When Pb2TeSe in P4/mmm is calculated with PET-OMAD-S (machine-learned potential) (remark: doubtful: the cell and its end members may not have kept one structure), the formation energy referenced to the Fm3̄m phases of PbSe and PbTe is 29.93 meV atom⁻¹. We ran LDA on ordered PbTe₀.₇₅Se₀.₂₅ in #221 (remark: doubtful: the cell and its end members may not have kept one structure) and found that its formation energy referenced to the Fm3̄m phases of PbSe and PbTe is 24.34 meV atom⁻¹.